Simulation summary

Within r²SCAN+rVV10, the reaction Hf* + 2 AlCl3(g) → [2 Al in Hf's place, with 2 Cl adsorbed]* + HfCl4(g) at a top Hf atom (originally bonded to 5 O) on a-HfO<sub>2</sub> surface, no adsorbates (cell area 1.19 nm²) (remark: not checked against measurements; one patch of a glass that a learned potential made; the new atom lies far from the old one's site) is found to have a reaction energy of the conversion of -3.94 eV.
The reaction Al* + WCl6(g) → [1 W in Al's place, with 3 Cl adsorbed]* + AlCl3(g) at a top Al atom (originally bonded to 3 O) on clean α-Al<sub>2</sub>O<sub>3</sub>(0001) (cell area 1.37 nm²) was studied in RPBE//r²SCAN+rVV10 (remark: not checked against measurements; the new atom lies far from the old one's site), where its reaction energy of the conversion equals -4.23 eV.